At the r2SCAN+rVV10 level, a 5-atom Pt cluster on bare RuAl(110) (unreacted with the surface) (remark: this method missed its lab check; a larger cell may hold a lower, longer shape; the slab's magnetism may be an artefact) shows a heaped or upright minus flat-lying energy difference of 1.48 eV. According to RPBE//rev-vdW-DF2, the reaction SiH2* → SiH* + H* on Pt(111) (remark: not checked against measurements) has a reaction energy E_rxn, non-interacting separate adsorbates of -0.76 eV. According to PBEsol, polar orthorhombic (Pca21) HfO2 with Y on 6.25% of the cation sites and compensating vacancies on 1.56% of the O sites, with the dopants filling adjacent cation planes in turn, normal to the polar phase's b axis (stress-free, Hf30Y2O63 cell, single domain, axis 1 the long one and 3 along the polarization as counted from fluorite) (remark: not checked against measurements) has a piezoelectric stress coefficient e33 of -1.44 C m⁻², a piezoelectric stress coefficient e31 of -1.48 C m⁻², a piezoelectric stress coefficient e32 of -1.46 C m⁻², a piezoelectric stress coefficient e15 of -0.22 C m⁻² and a piezoelectric stress coefficient e24 of 0.63 C m⁻². According to DD-PBE0 on HSE06 geometries, Zr substituting for Hf neighboring an O interstitial (Zr_Hf–O_i) in monoclinic HfO2 in P2_1/c (charge +1, spin 1/2, about C1 symmetry, nucleus: Hf with 8 O at 2.06 to 2.58 Å, 2.58 Å from the atom with the most spin) (remark: this charge is never the stable one; the isotropic part lacks core polarization) has a ¹⁷⁷Hf Fermi contact hyperfine interaction of -4.61 MHz and an axial part (A∥ − A_iso)/2 of the ¹⁷⁷Hf hyperfine tensor of -0.18 MHz. According to rev-vdW-DF2 on r2SCAN+rVV10 geometries, the reaction As-As + H2 → As-H + H-As of one molecule with one As-As bond in a-As2Se3 (at a single 2.54 Å bond chosen to give a low transition state, with the attacked As bonded to 2 Se and 1 As and the departing As bonded to 2 Se and 1 As at 84° and 99° to the bond) (remark: barely checked against measurements; a learned potential made the glass; other bonds change too; probably about 0.2 eV too low, to judge by coupled cluster on molecules; the gap nearly closes, so one determinant may be unreliable) has an E(TS) − E(free molecule) − E(empty glass) of 1.54 eV and a transition-state energy above the molecule's lowest state beside the bond of 1.56 eV. According to r2SCAN on HSE06 geometries, a substitutional O impurity neighboring a substitutional Sn impurity (O_C–Sn_C) in C in Fd-3m (charge -1, spin 1/2, about C1 symmetry, nucleus: Sn with 1 O at 1.84 Å and 7 C at 1.92 to 2.56 Å, part of the defect, 2.52 Å from the atom with the most spin) (remark: the isotropic part lacks core polarization) has an a_iso(¹¹⁹Sn) of 217 MHz and an anisotropic part (A∥ − a)/2 of the ¹¹⁹Sn hyperfine interaction of -5.46 MHz. According to PBEsol at r2SCAN's lattice, Cu substituting for Ga neighboring S substituting for As (Cu_Ga–S_As) in zinc-blende GaAs in F-43m (trigonal C_3v center, charge q = -1) has a defect bond length d_S-Cu from a single-k-point calculation in the 64-site supercell of 2.296 Å. At the DD-PBE0 on HSE06 geometries level, Y substituting for Zr neighboring an O vacancy (Y_Zr–V_O) in HfZrO4 in Pc (polar orthorhombic phase, Hf and Zr in alternate (001) planes, charge 0, spin 1/2, on the O site with 1 Hf and 2 Zr at a mean 2.11 Å, about C1 symmetry, nucleus: O with 2 Hf at 2.08 to 2.16 Å, 1 Zr at 2.13 Å and 1 Y at 3.00 Å, 4.78 Å from the atom with the most spin) shows an isotropic ¹⁷O HFCC of -8.07 MHz, a ¹⁷O anisotropic HFCC A_aniso (A∥ = A_iso + 2A_aniso) of -3.43 MHz, a ¹⁷O quadrupole coupling constant of 1.26 MHz and a Voronoi spin population of the atom of 0.042 electrons. At the rev-vdW-DF2 level, the band of the Mo-F stretch of F bonded to Mo and Ru (mixed with the skeletal bend at Mo bonded to five F and three Ru; skeletal bend at Ru bonded to F and 9 Ru; the lower in wavenumber of 2 such; one mode per cell) at the reacting site after the step MoF6 → MoF5* + F* on bare Ru(0001) (1.0 nm² cell) (remark: not checked against measurements; the product may have lower forms) shows an integrated IR absorption intensity per cell, polarised along the surface normal of 5.0 km/mol. According to RPBE on r2SCAN geometries, vacancy-mediated Ga diffusion in Al in Fm-3m (substitutional on the Al site, paired with V_Al) (remark: not checked against measurements) has a migration energy for three-dimensional diffusion of 0.61 eV, a highest transition-state energy among the impurity hops, referenced to the ground-state impurity–vacancy complex of 0.35 eV and an E_b(solute–vacancy), with E_b > 0 for attraction of 0.08 eV. According to r2SCAN+rVV10//rev-vdW-DF2, the decomposition of MoF6* to MoF5* + F* over silicon-terminated Mo3Si(110) with preadsorbed iodine (5.2 atoms/nm²) (supercell area of 1.35 nm²) (remark: the same calculation in rev-vdW-DF2 missed its lab check on clean surfaces' barriers) has a reaction barrier measured from the adsorbed reactant of 0.43 eV. According to r2SCAN, interstitial Al in Si2N2O in Cmc21 (in the lowest form on its migration path) (remark: not checked against measurements) has a P_min (q = +3, E_F at VBM), lowest principal value of the elastic dipole tensor P_ij (P > 0 for expansion) of -24.8 eV, a P_2 (principal elastic dipole components ordered P_1 ≤ P_2 ≤ P_3, positive = expansive), q = +3, E_F = E_VBM of -21.8 eV and a maximum eigenvalue of the elastic dipole tensor P_ij for q = +3 and E_F = E_VBM (positive = expansive) of -19.1 eV. According to r2SCAN, Si on Hf's site near the interface of amorphous HfO2 on amorphous In3GaZn2O8 (0.2 Å into the amorphous In3GaZn2O8 from interface 1, at a site bonded to 6 O, Fermi level at the VBM of amorphous In3GaZn2O8, against Si and hcp Hf) (remark: one site in one model; not checked against measurements) has an E_form(q = +1) of 3.27 eV. At the r2SCAN level, H_i in amorphous SnO2 (q = -1, H attached to an O that binds Sn at 2.11 Å and 2.18 Å, with the second-nearest O 2.0 Å from H) (remark: a learned potential made the glass; this method's wavenumbers just missed their lab check) shows an ω(O-H), harmonic stretch of 3552 cm⁻¹, an O-H bond length of 0.977 Å and a QTAIM charge of H of 0.62 e. At the optB86b-vdW on r2SCAN geometries level, Li substituting for Ta (Li_Ta) in Ta4N3 in I4/mmm (ordered-vacancy NaCl-type structure, most stable of the symmetry-inequivalent sites) (remark: not checked against measurements) shows a defect formation energy of dissolved Li, chemical potentials fixed by bulk Li and bulk Ta of -0.44 eV. According to LAK on r2SCAN geometries, an In atom (with a share of the trapped electrons; neighbours O at 2.06, 2.15 and 2.15 Å; nearest metal Ga at 2.57 Å; 1.32 Å from the defect) at an O vacancy (charge 0; the missing O was bonded to 1 In and 2 Ga; nearest metals In at 1.3 Å, Ga at 1.6 Å, In at 3.5 Å, Ga at 3.5 Å and Ga at 3.5 Å) in amorphous indium-gallium oxide (1:1 In:Ga) (remark: such values missed their lab check, which had only other elements; a learned potential made the glass; includes a lasting rearrangement of the glass) has a ¹¹⁵In quadrupole coupling C_Q (eQV_zz/h) of -323 MHz and an EFG asymmetry parameter η of 0.77. At the rev-vdW-DF2 level, an ordered monolayer of the carboxylic acid C11H5F17O2 (R-COOH → RCOO* + ½ H2, R = 1H,1H,2H,2H-perfluorodecyl) on clean (110) facet of NiAl (2-molecule cell, 2.47 molecules/nm²) (remark: not checked against measurements) shows a monolayer formation energy per molecule from the uncoated substrate and the vapor (negative values favorable) of -2.13 eV, an energy change per unit area on reaction of the gas with the uncoated surface (negative if energy is released) of -5.3 eV/nm² and a φ (uncoated substrate) of 4.89 eV. At the RPBE level, Ta/Ir(100), single adatom at a close-packed step (remark: the same calculation in r2SCAN+rVV10 missed its lab check on barriers) shows a hopping activation energy on the upper side of the step, on the terrace of 1.441 eV, an E_d for hopping along the lower side of the step edge of 0.973 eV, a downhill hopping barrier across the step, from the upper edge of 2.035 eV, an E_ES (hopping), descent saddle relative to terrace saddle of 0.815 eV, an E_ex for descent of the step (from the upper edge) of 1.175 eV and a ΔE_ES for the exchange mechanism, E_TS(descent) − E_TS(terrace) of -0.045 eV. According to binary-encounter-Bethe (BEB) theory on G0W0 levels//ωB97X-D3(BJ), gaseous AlH(NMe3) (name: hydrido(trimethylamine)aluminium) (remark: not checked against measurements) has a 8 eV total electron ionisation (EI) cross-section of 0.876 Å², a 10 eV total electron ionisation (EI) cross-section of 2.05 Å², a 12 eV total electron ionisation (EI) cross-section of 3.17 Å², a 15 eV total electron ionisation (EI) cross-section of 4.92 Å², a 20 eV total electron ionisation (EI) cross-section of 8.30 Å² and a 30 eV total electron ionisation (EI) cross-section of 12.8 Å². According to optB86b-vdW on r2SCAN geometries, dissolved Ir in NbC in Fm-3m (rich limits from the elemental reference phases or the onset of spontaneous vacancy formation, neglecting secondary compound phases) (remark: not checked against measurements; this route is in doubt) has a Nb-rich equilibrium activation enthalpy of interstitial diffusion, with its most stable site as the zero of energy of 6.93 eV and a C-rich equilibrium activation enthalpy of interstitial diffusion, with its most stable site as the zero of energy of 7.06 eV. According to r2SCAN with semicore states, an In atom (bonded to 4 O at 2.04 to 2.14 Å) in amorphous In-Ga-Zn oxide (In:Ga:Zn = 1:4:1) (defect-free, quenched sample 8) (remark: such values missed their lab check, which had only other elements; a learned potential made the glass) has a ¹¹⁵In quadrupole coupling C_Q (eQV_zz/h) of -231 MHz. At the one-shot HSE06 on r2SCAN+rVV10 orbitals and geometries level, a freestanding (001)-oriented antipolar Pbca ZrO2 thin film with a thickness of 6 cation layers (Miller indices on a 10.1 × 5.3 × 5.1 Å lattice, bare, 1 Ge dopant(s) on Zr sites per 53 Å², dopants in cation layer 2) (remark: the same calculation in r2SCAN+rVV10 missed its lab check) shows a Ge segregation energy relative to the film centre, negative when favourable of -0.865 eV per Ge. At the r2SCAN level, B diffusing interstitially in Ta2AlC in P6_3/mmc (at the rate-limiting saddle point for three-dimensional migration, B adjacent to 2 C and 1 Ta, while at equilibrium B replaces one C and pushes it off its site) shows a minimum B-C distance of 1.57 Å, a minimum B-Ta distance of 2.01 Å, a distance between the B atom and the closest Ta site of the perfect lattice of 1.51 Å and a jump length λ of the boron atom of 3.69 Å. According to rev-vdW-DF2, the reaction CH3CH2I* → CH2CH2I* + H* on Rh(111) precovered with 1.9 acac per nm² (1.57 nm² cell, acac: acetylacetonate) (remark: this method missed its lab check on clean surfaces' barriers; an adsorbed state may be short-lived) has a reverse activation barrier from the separately adsorbed products of 0.68 eV. At the binary-encounter-Bethe (BEB) theory on G0W0 levels//ωB97X-D3(BJ) level, gaseous Zr(SH)4 (name: tetrakis(sulfanyl)zirconium) (remark: not checked against measurements) shows a total electron ionization (EI) cross-section maximum of 21.7 Å² and an electron ionization (EI) cross-section peak energy of 61 eV. At the r2SCAN level, B substituting for Ga neighboring the Be interstitial (B_Ga–Be_i) in hexagonal GaN (charge 0, C1 but nearly Cs symmetry, local vibrational mode: the 10th highest of 13, in a phonon gap) (remark: its lab check passed, but had no case like this) shows a ν_harm of 457 cm⁻¹ and a harmonic vibrational frequency with the defect's ¹¹B replaced by ¹⁰B of 460 cm⁻¹. At the r2SCAN level, monoclinic (P21/c) ZrO2 (clamped to the polar phase's (101) plane at -3% biaxial strain, in its own lowest orientation) (remark: not checked against measurements; the monoclinic phase is strongly distorted) shows an energy relative to the polar o-phase (Pca2_1) film of -19.0 meV per formula unit. At the LDA on r2SCAN+rVV10 geometries level, a polar Pca2_1 ZrO2(001) slab between the (110) faces of two tungsten electrodes shorted together (8 cation planes thick, bcc W strained to fit the film, abrupt single-domain model, polarization counted from cubic fluorite, with 1/2 H added for each outermost cation at its top interface, polarized away from the top interface) (remark: the same calculation in HSE06 missed its lab check) shows an electron injection barrier at the electrode from which the polarization points away of 1.26 eV, an electron injection barrier at the electrode to which the polarization points of 1.58 eV, a p-type Schottky barrier with polarisation pointing away from the interface of 2.55 eV and a hole barrier height for polarization directed toward the interface of 2.23 eV. According to DD-r2SCAN, a substitutional P impurity neighboring a vacancy (P_Ge–V_Ge) in diamond-cubic Ge (spin-polarized, total moment 1 μB at charge state -2 and 0 μB at charge state -3) (remark: less sure for a partly filled level) has a triple acceptor level (2−/3−) above E_v of 0.58 eV and a triple acceptor level (2−/3−) below E_c of 0.12 eV. According to ωB97M-V/SMD//B3LYP-D4, the second reaction intermediate for cleavage of the Si–N bond in Si(OH)3-NHSiH3 (silicon nitride cluster model) by OH⁻ in aqueous solution (1 further explicit water, etchant at 1 mol/L, associative path; at this point: adduct) has a Wiberg bond index of the Si–N bond to the leaving group of 0.33, an IAO charge on the central Si atom of 1.85 e and an IAO-derived partial atomic charge on the N being displaced of -0.94 e. At the r2SCAN+rVV10 level, the etch step (*O)SiF3 + HCl(g) + NH3(g) → *OH + NH3(g) + SiClF3(g) (HCl breaking the last Si-O back bond, with NH3 as the proton's relay; once the site has reacted with 2 HF) on single-silanol-terminated (101) surface of α-cristobalite SiO2 with a hydroxyl density of 4.9 nm⁻² (cell area 1.63 nm²) (remark: this method missed its lab check on barriers; a higher saddle may lie on the way; the saddle covers only a later part of the step) shows a TS energy relative to isolated reactants of -0.50 eV. According to PBEsol, BAs in F-43m (in tension along [210], other stresses relaxed) (remark: the same calculation in r2SCAN missed its lab check) has an ideal strength in tension (first peak of the true stress vs. strain curve) of 34.7 GPa.